First-principles data

orthorhombic Mg2Pt4B [Cmmm], at a pressure of 9 GPa by HSE06 -> density of electronic states g(E) within roughly 0.2 eV on either side of the Fermi level 0.219 states/eV per atom